Calculated properties

We ran r²SCAN on gallium(III) antimonide (GaSb) in Pa-3, #205 and found that its volume is 27 Å³/atom. When C4 Ge1 Si4 Sn1 in P3m1, #156 is calculated with PBEsol, the volume is 13 Å³/atom. We ran r²SCAN on Hf1 Mg1 Pd2 in Fm-3m, #225 (+1% (111) biaxial strain) and found that its volume is 17 Å³/atom. We ran HSEsol on Hf3 Ta5 V4 in I4mm, #107 and found that its volume is 17 Å³/atom. We ran LDA on P1 Sb3 Sc4 in Cmmm, #65 and found that its volume is 22 Å³/atom. We ran HISS on Ir1 Si1 Y2 in Amm2, #38 and found that its volume is 22 Å³/atom. We ran LDA on Ag2 C4 K1 N4 Na1 in P2/m, #10 (P = 6 GPa) and found that its volume is 14 Å³/atom. When Sr2AgSn3 in Cm is calculated with MACE-MPA-0 (machine-learned potential), the volume is 30 Å³/atom.